Simulation summary

formula; case; method; remark; result
gas-phase reaction V(NEtMe)4 → VH(NEtMe)3 + MeN=CHMe; -; ωB97M(2)//PBE0-D3(BJ); not checked against measurements; enthalpy of activation at 298 K (one step) 188.3 kJ/mol
the gas-phase reaction GaCl2(OiPr) → GaHCl2 + Me2CO; -; PBE0-D3(BJ); not checked against measurements; "enthalpy of activation at 298 K (one step) 111.0 kJ/mol; one-step entropy change on activation at 298 K and 1 bar -15 J/(mol K)"
gas-phase reaction TiCp2Cl2 + HF → TiCp2FCl + HCl; -; ωB97M-V//PBE0-D3(BJ); "not checked against measurements; the barrier from the reactants' complex may be much higher"; "one-step barrier height in enthalpy at 298 K with respect to the free reactants 45.7 kJ/mol; Δ‡G (one step, 298 K, 1 bar, from separated reactants) 88 kJ/mol; Δ‡G (one step, 500 K, 1 bar, from separated reactants) 118 kJ/mol; Δ‡G (one step, 700 K, 1 bar, from separated reactants) 148 kJ/mol"
gas-phase reaction Ga(dmap)3 + H2O → Ga(OH)(dmap)2 + Hdmap; dmap: 1-dimethylamino-2-propoxo; r2SCAN-D4//PBE0-D3(BJ); "not checked against measurements; the barrier from the reactants' complex may be much higher"; one-step barrier height in enthalpy at 298 K with respect to the free reactants -1.0 kJ/mol